First-principles data

With HISS, we obtain for oxygen vacancy near the a-HfO2/a-In2O3 interface (4.2 Å into the amorphous HfO2 from interface 2, at a site bonded to 3 Hf) (remark: one site in one model; shallow levels aren't counted; a lower structure may be missing) a q for E_VBM ≤ E_F ≤ E_CBM in a-In2O3 of 2 e.